trigonal Bi2FeZr6 in P31m, #157, neutral Zr-on-Bi antisite defect (Zr_Bi), 27-atom simulation cell by HISS => electronic density of states near the Fermi level (within about 0.4 eV) 0.636 states/eV per atom
hexagonal Sb2Te in P-3m1, Rh substituting for Sb (site 1 of 3), 1 in 24 by r²SCAN+D3(BJ)-ATM => electronic density of states near the Fermi level (within about 0.4 eV) 0.285 states/eV per atom
monoclinic Pt3Mo8W in P2/m, #10, neutral Pt-on-Mo antisite defect (Pt_Mo) (site 4 of 5), 24-atom simulation cell by r2SCAN => electronic density of states near the Fermi level (within about 0.4 eV) 0.759 states/eV per atom
body-centered cubic Au, substitutional Ca impurity (Ca_Au), 1/32 substitution by HISS => electronic density of states near the Fermi level (within about 0.4 eV) 0.222 states/eV per atom